* tetragonal GaZn4Au (P4/mmm), silicon substituting for gallium (Si_{Ga}), on 1 of 4 sublattice sites: r²SCAN+D3(BJ) (remark: doubtful) substitutional energy 0.64 eV